Calculations on the reaction SiH3Cl* → SiH2Cl* + H* on Si-terminated TaSi2(10-12) precovered with 3.9 N(CH3)2 per nm² (1.53 nm² cell) with RPBE//rev-vdW-DF2 (remark: the surface itself rearranges; the layer rearranges into a higher form than its reference, and a lower one may exist; the saddle has no imaginary mode on a rigid slab) yield a reverse activation barrier from the separately adsorbed products of 0.44 eV. With rev-vdW-DF2 with HSE06 band edges, we obtain for a B-for-Sb substitution (B_{Sb}) in cubic ordered AlSb0.125As0.875 (space group F-43m) (an ordered alloy, with the pure elements as reservoirs) (remark: not checked against measurements) a formation energy with Fermi level in mid gap of 1.68 eV and a most stable charge with Fermi level in mid gap of -2 e. Calculations on adsorbed CO2 on Rh(100) with detailed balance with unit sticking on rev-vdW-DF2 (remark: this method missed its lab check on binding energies) yield a log10 of the desorption rate constant in s⁻¹ (200 °C) of 11.8, a log10 of the desorption rate constant in s⁻¹ (300 °C) of 12.6 and a log10 of the desorption rate constant in s⁻¹ (400 °C) of 13.1. Calculations on a Ge-for-Hf substitution (Ge_{Hf}) in hafnon (hafnium orthosilicate) (charge +1, spin 1/2, about C1 symmetry, nucleus: O with 1 Si at 1.68 Å, 1 Ge at 1.93 Å and 1 Hf at 2.37 Å, 2.62 Å from the atom with the most spin) with HSE06 (remark: the sign means little, as η is near 1) yield a quadrupole coupling eQVzz/h of ¹⁷O of -6.25 MHz and a field-gradient asymmetry η of 0.96. With PBE0-D3(BJ)/SMD//B3LYP-D4, we obtain for the aqueous cleavage of the Ge-H bond of Ge(GeH3)3-H (a cluster model of germanium) by acid hydrolysis with H3O⁺ (3 further explicit waters, etchant at 1 mol/L, direct path with no adduct) (remark: this method missed its lab check; the change with temperature is unreliable; ωB97M-V's barriers for Ge and SiGe are far above those from measured etch rates) a log10 of the Eyring rate per bond in s⁻¹ (80 °C, 1 mol/L of etchant) of -9.7 and a log10 of the Eyring rate per bond in s⁻¹ (160 °C, 1 mol/L of etchant) of -7.1. Calculations on the reaction Cu(P(CH3)3)(acac)(g) + 2 Al(CH3)3(g) → CuAl(s) + Al(acac)(CH3)2(g) + P(CH3)3(g) + 4 CH3(g) (acac: acetylacetonate) with r2SCAN+rVV10//rev-vdW-DF2 (remark: this method missed its lab check, putting depositions too far uphill) yield an electronic reaction energy of 3.52 eV, a reaction free energy with each gas at 1 bar (200 °C) of 1.44 eV, a reaction free energy with each gas at 1 bar (300 °C) of 1.09 eV and a reaction free energy with each gas at 1 bar (400 °C) of 0.73 eV. With ωB97M-V/SMD//B3LYP-D4, we obtain for hydrolysis of the Mo–O bond in the MoO3 cluster model MoO2(OH)-OMoO2OH by H2O in aqueous solution (6 further explicit waters, in pure water, hydrolysis) (remark: this method missed its lab check; includes the metal's uptake of water; the metal may hold too few waters; forms with a further bridge, which can be much lower, were left out) an electronic energy of the reactant complex relative to the separated reactants of -99.5 kJ/mol, an electronic energy of the transition state relative to the separated reactants (Mo-O breaks) of -53.8 kJ/mol and an electronic energy of the product complex relative to the separated reactants of -86.1 kJ/mol. Calculations on the band of the Si-O stretch of O bonded to Ga and Si (mixed with the Ga-O stretch of O bonded to Ga and Si; one mode per cell) at the reacting site after the step Ga-O-H* + HfCl4 → Ga-O-HfCl3* + HCl (earlier: GaMe3 binds at O-H and loses Me as CH4, then H2O replaces the grafted group's Me with OH, releasing CH4 (twice)) on α-cristobalite SiO2(101) slab bearing 4.9 single silanols (≡Si-OH) per square nanometer of surface (1.6 nm² cell) with rev-vdW-DF2 (remark: not checked against measurements; the product may have lower forms) yield an infrared intensity (per cell, field normal to the surface) of 230 km/mol.